first transition state in the aqueous cleavage of the Si-Si bond of Si(BH3⁻)(SiH3)(OH)-SiH3 (a cluster model of silicon with boron) by water, 3 further explicit waters, in pure water, direct path with no adduct; at this point: Si-O forms and Si-Si breaks by ωB97M-V/SMD//B3LYP-D4 => WBI of the Si–Si bond to the leaving group 0.19, IAO charge on the central Si atom 1.06 e, net atomic charge of the leaving Si from IAO population analysis -0.26 e, Wiberg bond index of the forming Si–O bond 0.52
otherwise H-passivated (110) surface of Si, band of the Si-H stretch of SiH bonded to three Si (2 modes per cell) at the reacting site before the step SiH2Cl2(g) → SiH2Cl* + Cl* (at two bonded surface atoms (bare Si and bare Si)), lateral cell size 1.3 nm² by r2SCAN+rVV10 => d_avg of the bonds involved in the stretching mode 1.495 Å, longitudinal interatomic force constant (Cartesian IFC) of the bond 15.8 eV/Å²
the gas-phase reaction Si(CH3)2(N(CH3)2)2 + C6H5OH → Si(CH3)2(OC6H5)(N(CH3)2) + HN(CH3)2, second reactant: a molecular model of a phenolic hydroxyl; surface modeled: an oxidised carbon mask, or a resist by ωB97X-D3(BJ) => entropy change of the reaction at 298 K and 1 bar -4.9 J/(mol K), reaction zero-point energy change ΔE_ZPE 2.5 kJ mol⁻¹
capture of a free electron by vapor-phase Ru(CO)₄(NH₃) with dissociation to Ru(CO)₃(NH₃)⁻ + CO by ωB97M-V//ωB97X-D3(BJ) (remark: not checked against measurements) => thermochemical threshold E_th(0 K) 0.59 eV
Al(CH₃O)(CH₃)₂(ads) → Al(CH₃)₂(ads) + CH₃O(ads) on Al₃Ta(110) with Al termination by harmonic transition-state theory on r2SCAN+rVV10//rev-vdW-DF2 (remark: the same calculation in rev-vdW-DF2 missed its lab check on barriers) => log10 of the forward rate constant in s⁻¹ at 200 °C 3.7, log10 of the forward rate constant in s⁻¹ at 300 °C 5.2, log10 of the forward rate constant in s⁻¹ at 400 °C 6.3, log10 of the site-normalized backward rate constant in s⁻¹ at unit coverages, 300 °C 10.5, reactive sticking coefficient at 300 °C (log10) 0.0
Ni(iPr-amd)2 adsorbed on Ni-terminated δ-Ni2Si(100) (axes b < a < c), iPr-amd: N,N'-diisopropylacetamidinate by optB88-vdW//rev-vdW-DF2 (remark: the same calculation in rev-vdW-DF2 missed its lab check on binding energies) => ΔG of adsorption at 200 °C and a pressure of 10 Pa, harmonic adsorbate model -1.65 eV, ΔG of adsorption at 300 °C and a pressure of 10 Pa, harmonic adsorbate model -1.28 eV, ΔG of adsorption at 400 °C and a pressure of 10 Pa, harmonic adsorbate model -0.92 eV
reaction 3/2 [RhCl3]2(g) + 7 SiH4(g) → Rh3Si4(s) + 3 SiHCl3(g) + 25/2 H2(g) by optB88-vdW//rev-vdW-DF2 (remark: this method missed its lab check, putting depositions too far uphill) => ΔE_elec of reaction -17.00 eV, Gibbs free energy of reaction at 200 °C and 1 bar partial pressure of each gas -20.43 eV, Gibbs free energy of reaction at 300 °C and 1 bar partial pressure of each gas -21.07 eV, Gibbs free energy of reaction at 400 °C and 1 bar partial pressure of each gas -21.74 eV
non-polar orthorhombic (Pbcn) HfO2 with Ni on 3.12% of the cation sites and compensating vacancies on 1.56% of the O sites, stress-free, one quasi-random Hf31NiO63 cell by DFT (LDA) (remark: not checked against measurements) => shortest lattice parameter of the pseudocubic cell 4.897 Å, intermediate-length cell edge in the pseudocubic setting 5.136 Å, largest pseudocubic lattice parameter 5.600 Å
initially bare monoclinic HfO2(-111), then modified (O replaced by 2 F: 5.3 per nm²), recoil ejection of HfF from the surface, kick along the outward normal to the group HfF as a whole, which has 3 Hf-O and 4 Hf-F bonds to the surface and whose Hf lies 1.86 Å below the highest atom, 1.31 nm² cell at 0 K by DFT (r2SCAN) (remark: on a coarse k-mesh that may miss the band edges) => theoretical pre-recoil slab bandgap 4.54 eV
reaction Mo((CH3)3CN)2(N(CH3)2)N* → Mo((CH3)3CN)2N* + N(CH3)2* on Mo/N-terminated β-Mo2N(001) by optB88-vdW//rev-vdW-DF2 (remark: this method puts whole depositions too far uphill; the program warned about an electronic state) => ΔE of reaction with adsorbates at infinite separation 0.48 eV
gas-phase dissociation TiCp(OMe)3 → TiCp(OMe)2 + OCH3 by ωB97M-V//ωB97X-D3(BJ) (remark: not checked against measurements) => dissociation energy at 0 K 3.35 eV
ZrO₂:(Y,F) in the polar Pca2₁ phase, 12.5% cation-site Y and 6.25% anion-site F, fully relaxed, single Zr₂₈Y₄O₆₀F₄ SQS by hybrid DFT (HSE06) (remark: not checked against measurements) => B_H 200 GPa, shear modulus (Voigt–Reuss–Hill average) 99 GPa
CH₃CH₂OH* → CH₃CH₂O* + H* on ethylbenzene-precovered Ru(0001) (1.3 molecules/nm²), 1.59 nm² cell, PhEt: ethylbenzene by optB88-vdW//rev-vdW-DF2 (remark: the same calculation in rev-vdW-DF2 missed its lab check on clean surfaces' barriers) => E_TS − E_IS, with the adsorbed reactant as initial state 0.74 eV, reverse E_a relative to isolated adsorbed products 1.36 eV
gaseous Sn(OAc)2, name: bis(acetato)tin by ωB97M-V//ωB97X-D3(BJ) (remark: not checked against measurements) => vertical ionization energy 9.24 eV, adiabatic ionization potential 8.73 eV, adiabatic electron affinity including structural rearrangement of the anion 0.67 eV, vertical detachment energy of the rearranged negative ion 1.76 eV
4H-SiC, vacancy-B pair (V(C)–B(Si)), hexagonal (h) C site and quasicubic (k) Si site, spin moment 0 μB (q = +1) and 1 μB (q = 0), metastable at q = +1 by hybrid DFT (HSE06) => mass-weighted displacement ΔQ between charge states +1 and 0 1.49 amu^½ Å, maximum atomic displacement between charge states +1 and 0 0.16 Å
regular bond between two silicon atoms near the Si(001)/Si₄O₅N₂ interface, 0.1 Å into the amorphous Si4O5N2 from interface 2, total charge 0, reaction: Si-Si + H2 → Si-H + H-Si by r2SCAN+rVV10 (remark: one path at one site in one model; not checked against measurements) => reaction energy 1.13 eV
amorphous In-Ga-Zn oxide (In:Ga:Zn = 5:1:6), O atom (bonded to 3 In and 1 Zn at 1.99 to 2.31 Å), defect-free, quenched sample 2 by r2SCAN with semicore states (remark: such values missed their lab check; a learned potential made the glass) => ¹⁷O quadrupolar coupling constant C_Q -2.40 MHz
SiH₃SiH₂SiH₂ adsorbate on the silicon-terminated (111) face of C54-structured TiSi₂ already covered by 8.8 additional silicon atoms per square nanometer, simulation cell of 1.36 nm² in the surface plane by rev-vdW-DF2 (remark: this method missed its lab check on clean surfaces) => ΔE_form (ref. SiH₄(g) and H₂(g)) -0.75 eV, ΔΔE_ads vs. clean surface (positive = weaker binding) 0.05 eV
c-[C(CH₂CH₃)(O)CHCHCHCHCH]* → CH₃CH₂C(O)CHCHCHCHCH* on Mo(110) by rev-vdW-DF2 => carbon–carbon distance in the transition structure (bond being broken) 2.02 Å, magnitude of the TS imaginary frequency with the slab atoms held fixed 261 1/cm, net adsorbate charge at the transition state from Bader analysis -1.76 e, ZPE correction to the forward barrier -0.07 eV
aqueous-phase Si–C scission by F⁻ in the Si(CH₂SiH₃)₂F-CH₂SiH₃ cluster model of SiC or SiCO, associative pathway, 3 additional explicit waters, etchant concentration 1 mol/L by LC-ωPBE-D3(BJ)/SMD//B3LYP-D4 (remark: this method missed its lab check; the change with temperature is unreliable) => log10(k_Eyring/s⁻¹) per bond at 80 °C with 1 mol/L etchant -15.2
clean Ta-terminated θ-TaN(0001) surface with an adsorbed Ag_2 cluster, lowest-energy structure found, unreacted with the surface by r2SCAN+rVV10 (remark: this method missed its lab check; the program warned about an electronic state; the slab's magnetism may be an artefact) => energy per atom to break the cluster up completely into isolated adatoms on the surface -0.01 eV, ΔE for detaching one adatom to infinite separation on the surface -0.02 eV, energy per atom above the bulk-metal reference -0.30 eV, average binding energy per atom of the supported cluster, free-atom reference (positive = bound) 3.47 eV
amorphous indium zinc oxide with an atomic In:Zn ratio of 1:2, O atom (of a hydroxyl; neighbours Zn at 2.00 Å (which has 4 O), In at 2.17 Å (6 O), In at 2.24 Å (6 O); H at 1.020 Å; 1.02 Å from the defect) at interstitial H (charge +1; as a hydroxyl; nearest metals Zn at 2.3 Å, Zn at 2.4 Å, In at 2.4 Å, Zn at 2.4 Å and In at 2.8 Å) by DFT (r2SCAN) (remark: such values missed their lab check; a learned potential made the glass; the sign means little, as η is near 1) => ¹⁷O quadrupolar coupling constant C_Q -3.23 MHz, quadrupolar asymmetry parameter η_Q 0.85
gas-phase negative-ion formation process SnO + e⁻ → O + Sn⁻ by B2GP-PLYP-D3(BJ)//ωB97X-D3(BJ) (remark: not checked against measurements) => thermochemical threshold E_th(0 K) 4.39 eV
PF₂(ads) → PF(ads) + F(ads) on Si-terminated NiSi₂(111) by r2SCAN+rVV10//rev-vdW-DF2 (remark: not checked against measurements) => ΔE of reaction with adsorbates at infinite separation -1.05 eV